- Pt2FePd5 (I4/mmm): HSE06 hybrid DFT (remark: doubtful: the run may have ended in a false, metastable or unconverged electronic or spin state) excess enthalpy over a mechanical mixture of Pm-3m PtPd3 and Pm-3m PtFe3 -175.8 meV/atom
- tetragonal Fe5PdPt2 (I4/mmm, #139): vdW-DF-cx (remark: doubtful: it includes the strain energy of another functional's geometry) excess enthalpy over a mechanical mixture of Pm-3m PtPd3 and Pm-3m PtFe3 -34.84 meV/atom
- tetragonal Fe2PdPt (P4/mmm, #123): vdW-DF-cx (remark: doubtful: it includes the strain energy of another functional's geometry) excess enthalpy over a mechanical mixture of Pm-3m PtPd3 and Pm-3m PtFe3 -95.31 meV/atom